Calculated properties

Co2S25 (space group P1, no. 1), far configuration | DFT-LDA | net spin moment of the cell: 2.024 μB | largest spin moment on one atom: 1.387 μB
PbGeI4 (space group C2/m, no. 12), Al-on-Pb substitution, x_Al = 16.7% | r2SCAN meta-GGA | net spin moment of the cell: 1 μB | largest spin moment on one atom: 0.447 μB
Ra2MnF6 (space group P-3m1), neutral H interstitial, 27-atom cell | LAK | net spin moment of the cell: 16 μB | largest spin moment on one atom: 4.591 μB
CoTl3Cl5 (space group I4/mcm, no. 140), neutral Tl self-interstitial, 36 atoms per supercell | r2SCAN+rVV10 | net spin moment of the cell: 11 μB | largest spin moment on one atom: 2.429 μB
Al3Fe4Ge (space group P4/mmm, no. 123) | r2SCAN meta-GGA (remark: doubtful) | net spin moment of the cell: 7.169 μB
MnCu2SiSe4 (space group I-42m, no. 121), neutral Cu monovacancy, 32 atoms per supercell | r2SCAN+rVV10 | net spin moment of the cell: 19 μB | largest spin moment on one atom: 4.394 μB
GaAl5Sb6 (space group Pmm2), neutral Ga-on-Sb antisite (site 1 of 4), 48-atom cell | r2SCAN+D3(BJ) (remark: doubtful) | net spin moment of the cell: 0.250 μB | largest spin moment on one atom: 0.042 μB
lithium hexafluorohafnate (space group P-31m, no. 162), neutral F monovacancy, 27 atoms per supercell | DFT (PBEsol) | net spin moment of the cell: 1 μB | largest spin moment on one atom: 0.095 μB
monoclinic tungstia (space group P2_1/c, no. 14), Pb-on-W substitution (site 2 of 2), substitution level 1/8 | DFT (PBEsol) (remark: doubtful: the moment doesn't fit the electron count, so bands are partly filled on this k-mesh) | net spin moment of the cell: 1.761 μB | largest spin moment on one atom: 0.159 μB
CuKCs4O2Se (space group P4/mmm, no. 123), Br-on-Se substitution, substitution level 1/4 | r2SCAN+D4 (remark: doubtful: the moment doesn't fit the electron count, so bands are partly filled on this k-mesh) | net spin moment of the cell: 0.750 μB | largest spin moment on one atom: 0.006 μB
Cd3MgTe4 (space group I-42m, no. 121), Ga-on-Cd substitution (site 1 of 2), substitution level 1/12 | DFT (PBEsol) (remark: doubtful) | net spin moment of the cell: 0.500 μB | largest spin moment on one atom: 0.114 μB
Y4Al4O11 (space group Pm), neutral Al vacancy (5-fold site), 38-atom cell | r2SCAN meta-GGA | net spin moment of the cell: 1 μB | largest spin moment on one atom: 0.037 μB
scheelite-type yttrium vanadate (space group I4_1/a, no. 88), Ni-on-vanadium substitution, x_Ni = 25% | DFT (PBEsol) (remark: doubtful: two programs disagree under PBEsol) | net spin moment of the cell: 5 μB | largest spin moment on one atom: 2.050 μB
InAl4P4As (space group R3m), neutral In vacancy, 40-atom cell | HISS (remark: doubtful) | net spin moment of the cell: 0.500 μB | largest spin moment on one atom: 0.491 μB
α-As2Te3 (space group C2/m), V substituting for Te (site 1 of 3), 16.7% V | rVV10 (remark: doubtful: the moment doesn't fit the electron count, so bands are partly filled on this k-mesh) | net spin moment of the cell: 1.362 μB | largest spin moment on one atom: 1.319 μB
Na3Fr2Br5 (space group C2/m, no. 12), neutral Na monovacancy (6-fold site), 30 atoms per supercell | DFT-LDA | net spin moment of the cell: 0.921 μB | largest spin moment on one atom: 0.116 μB